hexagonal Sn3Pt2PdLa3 in P-62m; r2SCAN meta-GGA; magnetic moment 0.00 μ_B/atom
rhombohedral Al15AsO24 in R3; r2SCAN meta-GGA; magnetic moment 0.00 μ_B/atom
ZnGaPS in Pmn21; HSE06 hybrid DFT; magnetic moment 0.00 μ_B/atom
rhombohedral SnCd4RbAs2 in R-3m; DFT (PBEsol); magnetic moment 0.00 μ_B/atom
tetragonal AlTh2H4 in I4/m; r2SCAN meta-GGA; magnetic moment 0.00 μ_B/atom
Ru3Al2 in I4/mmm; r2SCAN meta-GGA (remark: the magnetic order is undecided); magnetic moment 0.00 μ_B/atom
orthorhombic AlCuAsI in Pmm2; HSE06 hybrid DFT; magnetic moment 0.00 μ_B/atom
orthorhombic MgSbAs in I2_12_12_1; r2SCAN+rVV10; magnetic moment 0.00 μ_B/atom
monoclinic Ca2P2O7 in C2/m; r2SCAN meta-GGA; magnetic moment 0.00 μ_B/atom
Li3BeAsS in P4/nmm; r2SCAN meta-GGA; magnetic moment 0.00 μ_B/atom
rhombohedral TaTi3C2N2 in R-3m; r2SCAN+rVV10; magnetic moment 0.00 μ_B/atom
tetragonal RuReLi2P2 in P-4m2; r2SCAN meta-GGA; magnetic moment 0.00 μ_B/atom
NaTe in P63/mmc; r2SCAN+rVV10; magnetic moment 0.00 μ_B/atom
orthorhombic BiAgSBr2 in Cmcm; r2SCAN+D4; magnetic moment 0.00 μ_B/atom
Ba2RhH4 in I4/mmm; DFT-LDA; magnetic moment 0.00 μ_B/atom
monoclinic HgMgP4 in Pc; r2SCAN+rVV10; magnetic moment 0.00 μ_B/atom
cubic TlPdTiLi in F-43m; r2SCAN meta-GGA; magnetic moment 0.00 μ_B/atom
Li3IBr2 in P-3m1; r2SCAN meta-GGA; magnetic moment 0.00 μ_B/atom
AsSBr in Pna21; HSE06+D3; magnetic moment 0.00 μ_B/atom
cubic Rh2HfLu in Fm-3m; r2SCAN meta-GGA; magnetic moment 0.00 μ_B/atom
orthorhombic ScYSi2H2 in Amm2; r2SCAN meta-GGA; magnetic moment 0.00 μ_B/atom
orthorhombic CaSr2Ba3O6 in Pmm2; r2SCAN meta-GGA; magnetic moment 0.00 μ_B/atom
LuCoGa5 in P4/mmm; r2SCAN meta-GGA; magnetic moment 0.00 μ_B/atom
rhombohedral TlS in R-3m; r2SCAN+rVV10; magnetic moment 0.00 μ_B/atom